Simulation summary

- (010) orthorhombic BeSiN2 surface [Pna21]: r2SCAN electron affinity (semilocal DFT) 1.24 eV, ionization potential (semilocal DFT) 7.04 eV
- ordered As2Te1.5S1.5 [Cm]: r²SCAN+rVV10 ρ 5.04 g/cm^3, formation energy ΔEcp relative to the most competing phases 53 meV per atom, E_coh per atom 2.95 eV per atom
- Cd12Zn3PdTe16 [Fmm2]: r²SCAN+rVV10 site magnetic moment (max.) 0.67 μ_B, volume magnetization μ0M 0.02 T
- ScZrN2 [P63/mmc], point defect V_N^×, N-rich: r2SCAN defect formation enthalpy ΔHf 3.90 eV
- VO [Pmmn]: r²SCAN+U volume magnetization μ0M 0.00 T, FM stabilisation energy against the most favourable competing order -329 meV per magnetic atom
- YNi4Pt [Cmmm], (010) surface: r2SCAN specific surface energy 1.94 J/m2
- (102) Pb24O23S surface [Amm2]: r²SCAN+rVV10 specific surface energy 0.34 J/m2
- Al7Si16AsO48 [P1]: HSE06 theoretical E_gap 5.02 eV